Computed values

- Cd5HgS5Te (P3m1): MS0 formation energy -0.52 eV/atom
- EuAu (Cmcm), +1.6% biaxial strain in the (001) plane, other dimensions held: PET-OMat-S (machine-learned potential) energy relative to the unstrained cell 3.950 meV/atom, mean in-plane stress, positive in tension 1.406 GPa